the vapor-phase ligand metathesis of WBr5 with SiH2I2 giving WBr4I and SiH2BrI was studied in ωB97X-D3(BJ), where its entropy of reaction at 298 K and 1 bar equals 6.6 J/(mol K) and its change in zero-point energy on reaction equals 0.1 kJ mol⁻¹.